| formula | system | functional | remark | free-surface segregation energy from a substitutional site in bulk Cu (negative if bound) (solute at its most stable site on either fracture surface) [eV] |
|---|---|---|---|---|
| Ti solute at the Σ5(210)[001] STGB in fcc Cu | areal solute density 1/0.86 nm⁻² | r²SCAN | not checked against measurements | -0.31 |